Relaxed structures from a DFT study of the reaction PH3(g) → PH2* + H* (dissociative adsorption) at the two atoms of one dimer (bare Si and bare Si) on clean Si(001)-2×1, with one As atom in the nearest like top site that isn't bonded to the site

They can include metastable forms and reference structures, such as a clean host or a free molecule. Learned potentials proposed many of the starting structures, and made any amorphous part.

A slab (AsH35PSi111, net moment 1 μB), relaxed in r2SCAN+rVV10 with the first 64 atoms held:
148
Lattice="15.3748 0 0 0 15.3748 0 0 0 25" pbc="T T F"
H 1.922 0.789 6
H 5.766 0.789 6
H 9.609 0.789 6
H 13.453 0.789 6
H 1.922 3.055 6
H 5.766 3.055 6
H 9.609 3.055 6
H 13.453 3.055 6
H 1.922 4.633 6
H 5.766 4.633 6
H 9.609 4.633 6
H 13.453 4.633 6
H 1.922 6.899 6
H 5.766 6.899 6
H 9.609 6.899 6
H 13.453 6.899 6
H 1.922 8.476 6
H 5.766 8.476 6
H 9.609 8.476 6
H 13.453 8.476 6
H 1.922 10.742 6
H 5.766 10.742 6
H 9.609 10.742 6
H 13.453 10.742 6
H 1.922 12.32 6
H 5.766 12.32 6
H 9.609 12.32 6
H 13.453 12.32 6
H 1.922 14.586 6
H 5.766 14.586 6
H 9.609 14.586 6
H 13.453 14.586 6
Si 1.922 1.922 6.968
Si 5.766 1.922 6.968
Si 9.609 1.922 6.968
Si 13.453 1.922 6.968
Si 1.922 5.766 6.968
Si 5.766 5.766 6.968
Si 9.609 5.766 6.968
Si 13.453 5.766 6.968
Si 1.922 9.609 6.968
Si 5.766 9.609 6.968
Si 9.609 9.609 6.968
Si 13.453 9.609 6.968
Si 1.922 13.453 6.968
Si 5.766 13.453 6.968
Si 9.609 13.453 6.968
Si 13.453 13.453 6.968
Si 0 1.922 8.327
Si 3.844 1.922 8.327
Si 7.687 1.922 8.327
Si 11.531 1.922 8.327
Si 0 5.766 8.327
Si 3.844 5.766 8.327
Si 7.687 5.766 8.327
Si 11.531 5.766 8.327
Si 0 9.609 8.327
Si 3.844 9.609 8.327
Si 7.687 9.609 8.327
Si 11.531 9.609 8.327
Si 0 13.453 8.327
Si 3.844 13.453 8.327
Si 7.687 13.453 8.327
Si 11.531 13.453 8.327
Si 3.876 0 9.696
Si 7.651 -0.001 9.691
Si 11.565 0 9.684
Si 15.325 0.001 9.678
Si 3.884 3.843 9.672
Si 7.656 3.844 9.674
Si 11.579 3.84 9.681
Si 15.338 3.841 9.691
Si 3.88 7.687 9.693
Si 7.647 7.69 9.689
Si 11.57 7.687 9.677
Si 15.339 7.687 9.681
Si 3.886 11.531 9.676
Si 7.648 11.531 9.676
Si 11.564 11.535 9.69
Si 15.336 11.533 9.69
Si 1.9 0 10.946
Si 1.934 3.841 10.941
Si 9.616 3.848 10.93
Si 9.616 7.691 10.94
Si 1.932 11.533 10.941
Si 9.598 11.531 10.947
Si 1.915 7.686 10.955
Si 9.613 15.373 10.958
Si 13.447 0.003 11.137
Si 5.77 3.843 11.112
Si 13.455 7.684 11.126
Si 5.769 11.531 11.125
Si 13.448 11.536 11.149
Si 13.453 3.837 11.154
Si 5.765 7.689 11.156
Si 5.768 15.372 11.154
Si 9.653 5.763 12.24
Si 1.925 1.923 12.273
Si 9.643 1.935 12.254
Si 1.954 5.759 12.271
Si 1.954 9.614 12.27
Si 9.615 9.612 12.261
Si 9.603 13.448 12.279
Si 1.924 13.452 12.273
Si 5.764 1.939 12.538
Si 5.764 5.741 12.54
Si 13.414 5.77 12.544
Si 13.422 9.601 12.537
Si 13.445 1.913 12.565
Si 5.771 9.625 12.552
Si 5.771 13.439 12.55
Si 13.452 13.463 12.555
Si 7.819 2.01 13.745
Si 7.839 5.695 13.706
Si 0.107 1.8 13.813
Si 11.402 1.856 13.802
Si 3.747 2.029 13.805
Si 3.742 5.655 13.8
Si 0.088 5.781 13.762
Si 11.391 5.871 13.804
Si 11.411 9.473 13.815
Si 0.09 9.589 13.763
Si 3.741 9.718 13.797
Si 7.82 9.695 13.762
Si 3.746 13.345 13.801
Si 7.79 13.33 13.818
Si 11.422 13.544 13.805
Si 0.106 13.576 13.812
Si 2.87 -0.001 14.532
Si 1.033 3.8 14.546
Si 10.546 11.508 14.525
Si 1.029 11.573 14.544
Si 8.682 15.361 14.545
Si 3.165 7.688 14.82
Si 8.582 7.681 14.754
Si 10.782 3.862 14.855
Si 0.852 7.684 14.886
Si 10.895 0.006 15.21
As 8.358 3.862 15.197
Si 8.325 11.499 15.243
Si 0.648 0 15.272
Si 3.251 3.839 15.267
Si 10.932 7.674 15.314
Si 3.246 11.535 15.263
H 6.114 7.669 16.755
P 7.524 7.697 16.787
H 7.781 8.834 17.574
H 7.82 6.643 17.671
